compound  symmetry  system  method  remark  ²⁷Al isotropic hyperfine coupling constant [MHz]  b(²⁷Al) = (A_∥ − A_iso)/2 [MHz]
α-aluminum oxide  R3̄c  Bi-for-Al substitution, charge -1, spin 1/2, about C3 symmetry, nucleus: Al with 6 O at 1.91 to 1.93 Å, 3.12 Å from the atom with the most spin  PBEsol on HSE06 geometries  the isotropic part lacks core polarization  -4.44  0.52